| Formula | Space group | System | Functional | Remark | Result |
|---|---|---|---|---|---|
| the gas-phase dissociation Cr(CO)5(NH3) → Cr(CO)4(NH3) + CO | - | - | B2GP-PLYP-D3(BJ)//ωB97X-D3(BJ) | not checked against measurements | ΔE<sub>diss</sub>(0 K) 1.65 eV |
| HfSiO<sub>4</sub> | I4<sub>1</sub>/amd | titanium-for-hafnium substitution, spin-polarized, total moment 1 μB at charge state -1 and 2 μB at charge state -2 | DD-r2SCAN | such values missed their lab check | reorganisation energy λ for q = -1, starting at the q = -2 equilibrium geometry 1.22 eV; Huang-Rhys parameter for charge state -1, from the relaxed geometry of charge state -2 24; effective harmonic phonon energy of the q = -1 potential energy curve in the -1/-2 configuration coordinate diagram 44 meV; reorganisation energy λ for q = -2, starting at the q = -1 equilibrium geometry 1.24 eV; Huang-Rhys parameter for charge state -2, from the relaxed geometry of charge state -1 27; effective harmonic phonon energy of the q = -2 potential energy curve in the -1/-2 configuration coordinate diagram 40 meV |
| amorphous mixed oxide of indium, gallium and zinc in the atomic proportions 1:1:2 | - | H atom (neighbours Ga at 1.65 Å (which has 3 O), Zn at 1.96 Å (3 O); nearest O at 2.80 and 2.90 Å) at an O vacancy holding two H (charge +2; as one H on metal and a hydroxyl; the missing O was bonded to 1 Ga and 2 Zn; nearest metals Ga at 1.9 Å, Zn at 2.0 Å, Zn at 2.5 Å, Ga at 3.3 Å and Zn at 3.4 Å) | LAK on r2SCAN geometries | such values missed their lab check, which had only other elements; a learned potential made the glass | nuclear quadrupole coupling constant C_Q of ²H 0.064 MHz; quadrupole asymmetry parameter η 0.15 |
| amorphous mixed oxide of indium, gallium and zinc in the atomic proportions 2:1:3 | - | O atom (bonded to 4 Zn; 3.04 Å from the defect) at interstitial H (charge -1; as a hydroxyl; nearest metals Zn at 2.3 Å, Zn at 2.3 Å, Zn at 2.5 Å, Zn at 2.6 Å and Zn at 2.8 Å) | DFT-r2SCAN | such values missed their lab check; a learned potential made the glass; metals trap two of the electrons, and in HSE06 such forms are almost never as stable as charge +1; includes a lasting rearrangement of the glass | ¹⁷O quadrupolar coupling constant C_Q 2.93 MHz; quadrupole asymmetry parameter η 0.34 |
| amorphous In-Ga-Zn oxide (In:Ga:Zn = 4:1:1) | - | metal with a share of the trapped electrons at an O vacancy (charge 0) | HSE06 on r2SCAN geometries | such values missed their lab check, which had only other elements; a learned potential made the glass; some sites may ionize in a larger cell; some sites aren't minima in HSE06; some sites include a lasting rearrangement of the glass | mean abs(C_Q) of ¹¹⁵In bonded to 5 O (7 sites) 196 MHz |
| gallium nitride (GaN) | - | strontium-for-gallium substitution, charge 0, spin 1/2, about Cs symmetry, nucleus: Ga with 4 N at 1.92 to 1.96 Å, 1.96 Å from the atom with the most spin, mean of 2 alike | DFT-HSE06 | - | ⁶⁹Ga quadrupole coupling constant 22.0 MHz; η 0.50; atomic spin population (Voronoi partitioning) -0.008 electrons; spin-up minus spin-down s occupation in the atom's PAW sphere -0.005 electrons; p-orbital spin population in the atom's PAW sphere -0.012 electrons; d-orbital spin population in the atom's PAW sphere 0.006 electrons |
| indium aluminum nitride (InAl<sub>7</sub>N<sub>8</sub>) | Cm | potassium at an interstitial site, ordered phase of the alloy | HSE06 + a hydrogenic model with r2SCAN's band mass | a lower state may be missing; the host's gap may be too narrow; not converged with the cell's size; this method missed its lab check | E(0/+1) - E<sub>VBM</sub> 4.49 eV; donor ionization energy (0/+1) 0.05 eV |
| gaseous HfF4(SMe2) | - | name: (dimethyl sulfide)tetrafluorohafnium | binary-encounter-Bethe (BEB) theory on G0W0 levels//ωB97X-D3(BJ) | not checked against measurements | total electron ionization cross section at 12 eV 0.181 Å²; total electron ionization cross section at 15 eV 0.890 Å²; total electron ionization cross section at 20 eV 4.31 Å²; total electron ionization cross section at 30 eV 9.95 Å²; total electron ionization cross section at 50 eV 15.3 Å²; total electron ionization cross section at 70 eV 17.1 Å² |
| clean Mo(110) | - | C atom (bonded to H, 2 C and Ru; one of 4 alike) of intact adsorbed Ru(EtCp)2, areal coverage of 0.89 per square nanometer | r2SCAN ΔSCF on r2SCAN+rVV10 geometries | not checked against measurements; partly dissociated, with a bond stretched by over 18%; a charge-transfer final state, so the main line may lie higher | core-level C 1s binding-energy shift (relative to C bonded to H, 2 C and Ru in gaseous Ru(EtCp)2, a mean over 4 such atoms, after adding the adsorbate-free surface's work function) -0.52 eV; final-state (screening) part of the C 1s shift (relative to C bonded to H, 2 C and Ru in gaseous Ru(EtCp)2, a mean over 4 such atoms, after adding the adsorbate-free surface's work function) -2.05 eV |
| Ni | Fm-3m | type-B ledge (close-packed, with a triangular microfacet as its riser) on the (111)-oriented surface, no reconstruction, monolayer-high, from the (775) vicinal surface with 13.4 Å wide terraces | LDA on rescaled PBEsol geometries | the same calculation in r2SCAN+rVV10 missed its lab check | formation energy per step-edge period 443 meV; step energy per unit length 182.8 meV/Å |
| zinc oxide (ZnO) | - | aluminum–copper defect pair (Al<sub>Zn</sub>–Cu<sub>Zn</sub>), charge +1, spin 1/2, about Cs symmetry, nucleus: O with 1 Cu at 1.92 Å and 3 Zn at 1.99 Å, 1.92 Å from the atom with the most spin | DFT-HSE06 | - | isotropic ¹⁷O HFCC -36.2 MHz; axial component of the ¹⁷O hyperfine tensor, (A∥ − A<sub>iso</sub>)/2 -15.3 MHz; ¹⁷O C<sub>Q</sub> -1.75 MHz; η 0.00; atomic spin population (Voronoi partitioning) 0.085 electrons; spin-up minus spin-down s occupation in the atom's PAW sphere 0.005 electrons |
| amorphous In-Ga mixed oxide with a molar In-to-Ga ratio of 3:1 | - | O atom (bonded to 4 In; 3.16 Å from the defect) at an O vacancy (charge 0; the missing O was bonded to 3 In and 1 Ga; nearest metals Ga at 1.6 Å, In at 2.0 Å, In at 2.3 Å, In at 2.7 Å and Ga at 3.4 Å) | HSE06 on r2SCAN geometries | such values missed their lab check; a learned potential made the glass; it may ionize in a larger cell | ¹⁷O quadrupolar coupling constant C_Q -2.80 MHz |
| gallium phosphide (GaP) | - | vacancy–hydrogen defect pair (Va<sub>Ga</sub>–H<sub>i</sub>), q = -1, S = 1/2, approximate Cs symmetry | DD-PBE0 on HSE06 geometries | - | total net spin on gallium atoms 0.09 electrons; total net spin on hydrogen atoms 0.02 electrons; total net spin on phosphorus atoms 0.89 electrons |
| gas-phase reaction W(NH<sub>2</sub>)<sub>3</sub>Cl<sub>3</sub> + NH<sub>3</sub> → W(NH<sub>2</sub>)<sub>4</sub>Cl<sub>2</sub> + HCl | - | - | ωB97M-V//ωB97X-D3(BJ) (ωB97X-V for some structures) | - | Eckart-barrier tunneling enhancement factor at the highest saddle point at 100 °C 1; Eckart-barrier tunneling enhancement factor at the highest saddle point at 200 °C 1; Eckart-barrier tunneling enhancement factor at the highest saddle point at 300 °C 1; Eckart-barrier tunneling enhancement factor at the highest saddle point at 400 °C 1 |
| amorphous SiO2 with 4.1 OH per nm² | - | band of the symmetric Si-O stretch of OH bonded to Si (mixed with the Si-O stretch of OH bonded to Si; one mode per cell), 1.5 nm² cell | rev-vdW-DF2 | not checked against measurements; one small patch, and a learned potential made the glass | IR intensity per cell with the field normal to the surface 21 km/mol |
| amorphous InGaZnO4 | - | O atom (bonded to 2 In and 1 Zn; to 3 In and 1 Zn without the defect; 3.85 Å from the defect) at an O vacancy with one H 4.0 Å away (charge -1; as H on metal; the missing O was bonded to 1 In, 1 Ga and 1 Zn; the metals nearest to the vacant site are Ga at 1.4 Å, In at 1.7 Å, Zn at 2.2 Å, Zn at 3.3 Å and In at 3.5 Å) | LAK on r2SCAN geometries | such values missed their lab check; a learned potential made the glass; metals trap two of the electrons, and in HSE06 such forms are almost never as stable as charge +1 | ¹⁷O quadrupolar coupling constant C_Q 3.84 MHz |